Computed values

Within r2SCAN meta-GGA, Na2SnSe3 in P-1 (remark: doubtful: it includes the strain energy of another functional's geometry) is found to have a formation energy of -0.91 eV per atom.
Measurements on HfN (B1, Fm-3m) find a formation enthalpy of -88.2 kcal/mol (298 K). HfN in P63/mmc was studied in PET-OMAD-S (machine-learned potential), where its formation energy equals -1.91 eV per atom.
SnGe2O6 in C2/c was studied in vdW-DF-C09, where its formation energy equals -1.58 eV per atom.
Sn3S5Se in Cm was studied in PET-MAD-S 1.6+D3(BJ) (machine-learned potential), where its formation energy equals -0.57 eV per atom.
Within GGA-PBEsol, Ga2AlPSb2 in P3m1 is found to have a formation energy of -0.14 eV per atom.
LiCaZr2Pt12 in I4/mmm was studied in PET-OMat-S (machine-learned potential), where its formation energy equals -0.78 eV per atom.
TaNb2Ge6 in C222 was studied in GGA-PBE, where its formation energy equals -0.31 eV per atom.
BaGe5 in Imma was studied in SevenNet-0 (machine-learned potential), where its formation energy equals -0.24 eV per atom.
When HgSe (F-43m) is measured, the formation enthalpy is -57 kJ/mol (α, 298.15 K, third-law evaluation, uncertainty 20, torsion-effusion vapour pressure). Within GGA-PBEsol, tiemannite (HgSe) is found to have a formation energy of -0.20 eV per atom.
La4P3N in Pm-3m was studied in PET-OMAD-S (machine-learned potential), where its formation energy equals -1.22 eV per atom.
Within PET-OMAD-S (machine-learned potential), Pt2CdSn in P-6m2 is found to have a formation energy of -0.38 eV per atom.
Within GGA-PBEsol, Li4C2PN3 in Amm2 is found to have a formation energy of -0.48 eV per atom.
A sheet of Ga2TeSe in P63mc (1 layer) was studied in PET-MAD-S 1.6+D3(BJ) (machine-learned potential), where its formation energy equals -0.47 eV per atom.
Pb2OFCl in Cmme was studied in GGA-PBE, where its formation energy equals -1.58 eV per atom.
Within PBE+D3(BJ), a sheet of Sn2S3Se in Cm (1L) is found to have a formation energy of -0.40 eV per atom.
GaTeCl in Pnnm was studied in PBE+D3(BJ), where its formation energy equals -0.75 eV per atom.
Al5InN3P3 in P31m was studied in GGA-PBE, where its formation energy equals -0.48 eV per atom.
Within GGA-PBE, HfZr2TiO8 in I-4 is found to have a formation energy of -3.35 eV per atom.
MgSn2ZnO4 in Cmmm was studied in r2SCAN meta-GGA, where its formation energy equals -1.28 eV per atom.
Within PET-MAD-S 1.6 (machine-learned potential), GaAlAs2 in Pmn21 is found to have a formation energy of -0.53 eV per atom.
Within MACE-MPA-0 (machine-learned potential), Pt2NiTe3 in C2/m is found to have a formation energy of -0.30 eV per atom.
Within DFT-LDA, CeZrO2S2 in R3m is found to have a formation energy of -2.70 eV per atom.
SnGeS4 in I41/a was studied in rVV10, where its formation energy equals -0.43 eV per atom.
In2SeS in P-3m1 was studied in PBE+D3(BJ), where its formation energy equals -0.54 eV per atom.